DFT results

WOBr4 in I4, -2.25% biaxial strain in the (001) plane, other dimensions held by GLLB-SC -> orientationally averaged effective hole mass (harmonic average) 0.752 m₀
C6FI2N3O6 in C2, at 1 GPa by r²SCAN+D4 -> orientationally averaged effective hole mass (harmonic average) 4.241 m₀
Ca3CdNb2O9 in P-3m1 by AM05 (remark: doubtful) -> orientationally averaged effective hole mass (harmonic average) 1.587 m₀
ordered Mg0.2Zn0.4Hg0.4Te in Imm2 by PBEsol -> orientationally averaged effective hole mass (harmonic average) 0.109 m₀